{"formula": "SnSiO4", "sg": "Pc, No. 7", "case": "+1.5% biaxial strain in the (001) plane", "xc": "GGA-PBEsol", "average volume per atom [Å^3/atom]": 17.7}
{"formula": "IrRuNi6Si8", "sg": "Pm, No. 6", "xc": "GGA-PBE", "remark": "doubtful: it includes the strain energy of another functional's geometry", "formation enthalpy [eV/atom]": -0.52}
{"formula": "Cd4S3Se", "sg": "P3m1", "case": "-1.5% biaxial strain in the (0001) plane", "xc": "B3LYP", "theoretical lowest direct band-gap energy E_dir [eV]": 1.842}
{"formula": "zinc-blende GaAs", "sg": "F-43m", "xc": "PET-MAD-S 1.6 (machine-learned potential)", "B_0 [GPa]": 63, "lab value": "bulk modulus 75.5 GPa"}
{"formula": "MgCdSe2", "sg": "P3m1, No. 156", "case": "+0.75% biaxial strain in the (11-20) plane", "xc": "GGA-PBE", "theoretical lowest direct band-gap energy E_dir [eV]": 1.251}
{"formula": "Sr2SnTiO6", "sg": "Pmm2", "xc": "GGA-PBEsol", "remark": "doubtful", "direction-averaged hole mass m_h (harmonic mean) [mₑ]": 1.106}
{"formula": "SnSi3Ge4", "sg": "Cm, No. 8", "case": "Cm order with 42% unlike pairs", "xc": "GFN1-xTB (tight binding)", "average volume per atom [Å^3/atom]": 24.1}
{"formula": "RuCo3", "sg": "R-3m, No. 166", "case": "-2% biaxial strain in the (0001) plane", "xc": "GGA-PBEsol", "a-axis lattice constant [Å]": 2.484, "c-axis lattice parameter [Å]": 24.50, "ρ [g/cc]": 10.57, "average nearest-neighbor distance [Å]": 2.447, "shortest Co–X distance (X in the first shell) [Å]": 2.435, "longest Co–neighbour distance in the first coordination sphere [Å]": 2.555}
{"formula": "Al4Se3S", "sg": "P3m1, No. 156", "xc": "PBE+D3(BJ)", "direction-averaged hole mass m_h (harmonic mean) [mₑ]": 0.460}
{"formula": "MnNi3", "sg": "P4/mmm", "case": "+1.6% uniaxial strain along [001]", "xc": "GGA-PBE", "maximum local spin moment [μB]": 2.925, "total energy per atom referenced to zero strain [meV atom⁻¹]": 1.256, "longitudinal stress in uniaxial tension (+) or compression (−) [GPa]": 2.334, "lab value": "unstrained MnNi3 (Pm-3m): ordered moment 3.18 μB (powder, for Mn, ordered, W = 0.905, neutron diffraction)"}
{"formula": "LiF", "sg": "Fm-3m", "case": "+1% biaxial strain in the (001) plane, other dimensions held", "xc": "HSE06@PBE", "theoretical lowest direct band-gap energy E_dir [eV]": 10.84, "lab value": "unstrained LiF (NaCl structure, Fm-3m): band gap 13.6 eV"}
{"formula": "Lu2In2AlGaN6", "sg": "Pm, No. 6", "xc": "r²SCAN", "theoretical energy band gap [eV]": 1.85}
{"formula": "ZrSnSe4", "sg": "I-4", "case": "+4.5% biaxial strain in the (110) plane", "xc": "SevenNet-0 (machine-learned potential)", "average volume per atom [Å^3/atom]": 35.1}
{"formula": "Bi2FeAlO6", "sg": "R3, No. 146", "case": "+1% uniaxial strain along [0001]", "xc": "LDA+U", "theoretical energy band gap [eV]": 1.75}
{"formula": "Y3ScAu4", "sg": "Im-3m, No. 229", "xc": "GGA-PBE", "formation enthalpy [eV/atom]": -0.84}
{"formula": "Au2S", "sg": "Pn-3m, No. 224", "xc": "GW (G0W0 from PBE)", "theoretical lowest direct band-gap energy E_dir [eV]": 2.909}
{"formula": "TbCr4In8", "sg": "Fmm2, No. 42", "xc": "GGA-PBE", "formation enthalpy [eV/atom]": 0.14}
{"formula": "MgNiO2", "sg": "R-3m, No. 166", "xc": "r²SCAN", "maximum local spin moment [μB]": 1.648}
{"formula": "TiWRu2", "sg": "P4/mmm, No. 123", "xc": "MACE-MPA-0 (machine-learned potential)", "minimum optical phonon frequency ω_min at the Γ point (imaginary modes negative) [cm⁻¹]": 98.88}
{"formula": "Fe", "sg": "Fm-3m, No. 225", "xc": "PET-MAD-S 1.6 (machine-learned potential)", "VRH shear modulus G [GPa]": 150.1, "modulus of elasticity (Hill average) [GPa]": 374.5, "elastic stiffness c11 [GPa]": 370.6, "elastic stiffness c12 [GPa]": 184.8, "elastic stiffness c44 [GPa]": 207.2, "Poisson's ratio from the Hill-averaged bulk and shear moduli": 0.247, "lab value": "Fe (bcc, Im-3m): Young's modulus 211.4 GPa; Fe (α): Poisson's ratio 0.29 (298 K, isotropic solid); Fe (α, Im-3m): shear modulus 82 GPa (293 K)"}
{"formula": "tetragonal PbTiO3", "sg": "P4mm, No. 99", "case": "-0.5% biaxial strain in the (001) plane", "xc": "GGA-PBE", "minimum optical phonon frequency ω_min at the Γ point (imaginary modes negative) [cm⁻¹]": 94.97, "mean clamped-ion dielectric constant": 6.130, "polarization-averaged long-wavelength refractive index": 2.476, "signed birefringence (n_ε − n_ω)": -0.059, "lab value": "unstrained PbTiO3 (P4mm): electronic permittivity 7 (300 K); unstrained PbTiO3 (tetragonal, P4mm): refractive index 2.75 (at 589 nm)"}
{"formula": "MoW2Se6", "case": "two-dimensional (2D) nanosheet", "xc": "HSE06@PBE", "ionisation energy [eV]": 5.29}
{"formula": "NaH", "sg": "Fm-3m", "xc": "GGA-PBEsol", "mean clamped-ion dielectric constant": 3.261, "polarization-averaged long-wavelength refractive index": 1.806, "signed birefringence (n_ε − n_ω)": 0.000, "lab value": "refractive index 1.47 (at 589 nm, 298 K)"}
{"formula": "Ba2HfZrO6", "sg": "P4/mmm, No. 123", "xc": "HSE06", "theoretical lowest direct band-gap energy E_dir [eV]": 5.012}